First-principles data

We ran DFT (r2SCAN) on Mn4Pt2Cu2N(100) (space group P4/mmm, no. 123) and found that its surface energy per unit area is 1.58 J m⁻².